In2Te [C2/m, no. 12] by vdW-DF3-opt1 => electronic DOS in a window of about ±0.2 eV centered on the Fermi energy 0.230 states/eV per atom
ordered Ba0.5Sr0.5 [Pmmn, no. 59] by r²SCAN => electronic DOS in a window of about ±0.2 eV centered on the Fermi energy 1.433 states/eV per atom, Fermi velocity averaged over the Fermi surface 2.099 10⁵ m/s, intraband plasma frequency ωp (isotropic average) 1.747 eV, (ρλ)_avg over directions 40.97 10⁻¹⁶ Ω m²
Ta6MoW3 [Amm2] by r²SCAN => electronic DOS in a window of about ±0.2 eV centered on the Fermi energy 0.812 states/eV per atom
Hf5BN4 [I4/m, no. 87], 6 GPa by HSEsol => electronic DOS in a window of about ±0.2 eV centered on the Fermi energy 0.206 states/eV per atom
Al2AgMgSr [Imm2, no. 44] by PBEsol => electronic DOS in a window of about ±0.2 eV centered on the Fermi energy 0.520 states/eV per atom, G_VRH 26.69 GPa, Young's modulus (Voigt–Reuss–Hill average) 68.75 GPa, intraband plasma frequency ωp (isotropic average) 5.182 eV, (ρλ)_avg over directions 13.11 10⁻¹⁶ Ω m², νH 0.288
Pd2Na [Fd-3m, no. 227] by r²SCAN => electronic DOS in a window of about ±0.2 eV centered on the Fermi energy 0.485 states/eV per atom, intraband plasma frequency ωp (isotropic average) 5.079 eV, (ρλ)_avg over directions 11.84 10⁻¹⁶ Ω m²
Al5Ir [Pmmm, no. 47], ε_biax = +1.6% in the (010) plane by PBEsol => electronic DOS in a window of about ±0.2 eV centered on the Fermi energy 0.359 states/eV per atom, elastic strain energy 4.616 meV/atom, average in-plane stress (tensile positive) 2.960 GPa
PdMoHf4 [P4/mmm, no. 123] by HSE06 => electronic DOS in a window of about ±0.2 eV centered on the Fermi energy 1.037 states/eV per atom
Al7Rh [P4/mmm, no. 123] by HSE06 => electronic DOS in a window of about ±0.2 eV centered on the Fermi energy 0.272 states/eV per atom
TiZr2TaN4 [Pmm2, no. 25] by MS2 => electronic DOS in a window of about ±0.2 eV centered on the Fermi energy 0.384 states/eV per atom
Pt2LaSrSb2 [P-3m1, no. 164] by WC => electronic DOS in a window of about ±0.2 eV centered on the Fermi energy 0.409 states/eV per atom
CuSiP2 [I-42d, no. 122] by LDA => electronic DOS in a window of about ±0.2 eV centered on the Fermi energy 0.521 states/eV per atom